First-principles data

HfZrTi2O8 (space group P1) / PET-OMat-S (machine-learned potential) / ΔE_mix vs. Pc ZrTiO4 and Pc HfTiO4 0.233 meV/atom